Simulation summary

Ge₂PBr, sheet, +1.2% uniaxial strain along the shortest lattice vector | PET-OMat-S (machine-learned potential) | strain energy Es: 0.729 meV atom⁻¹ | in-plane uniaxial stress (+ tensile, − compressive): 0.874 N/m
hexagonal tungsten silicide, (10-10) plane strained biaxially by +1.5% | DFT-r2SCAN | strain energy Es: 9.832 meV atom⁻¹ | average in-plane stress (tensile positive): 7.722 GPa
tetragonal Zn₂SeS [P-4m2], (001) plane strained biaxially by +2% | Stillinger-Weber (force field) | strain energy Es: 5.297 meV atom⁻¹ | average in-plane stress (tensile positive): 1.962 GPa
monoclinic Pt₃PdSi₄ [Pm], +1% strain applied along the [100] axis | SevenNet-0 (machine-learned potential) | strain energy Es: 0.391 meV atom⁻¹ | uniaxial stress (tension positive): 0.812 GPa
monoclinic GeSi₂N₄ [Pm], (100) plane strained biaxially by +2.4% | DFT-PBE (remark: doubtful) | strain energy Es: 15.91 meV atom⁻¹
monoclinic Ge₂BiSb₃Te₈ [Pm], (001) plane strained biaxially by +1% | rev-vdW-DF2 | strain energy Es: 1.285 meV atom⁻¹ | average in-plane stress (tensile positive): 0.663 GPa
α-cristobalite silicon(IV) oxide [P4₁2₁2], +1% strain applied along the [001] axis | SevenNet-l3i5 (machine-learned potential) | strain energy Es: 0.219 meV atom⁻¹ | uniaxial stress (tension positive): 0.461 GPa
monoclinic CrFe₄ [C2/m], uniaxial ε_[001] = +3.6%, ε⊥ = 0 | MEAM (force field) | strain energy Es: 14.26 meV atom⁻¹ | uniaxial stress (tension positive): 10.18 GPa